an SnS-type monolayer of SnTe, at -2% biaxial strain, uniform polarization reversal at fixed lattice by HSE06 on r2SCAN+rVV10 geometries (remark: not checked against measurements; not at this method's own saddle) => FE switching barrier height 2.92 meV per 4-atom cell
2D GeS (monolayer, SnS prototype), at +4% strain along the zigzag axis with the other axis held, uniform polarization reversal at fixed lattice by PBEsol (remark: not checked against measurements) => FE switching barrier height 58.32 meV per 4-atom cell
2D GeSe (monolayer, SnS prototype), biaxial strain ε = +4%, uniform polarization switching, fixed cell by r2SCAN (remark: not checked against measurements) => FE switching barrier height 580.17 meV per 4-atom cell
one-monolayer-thick SnS nanosheet adopting the SnS structure type, biaxial strain ε = -1%, uniform polarization switching, fixed cell by HSE06 on r2SCAN+rVV10 geometries (remark: not checked against measurements; not at this method's own saddle) => FE switching barrier height 74.25 meV per 4-atom cell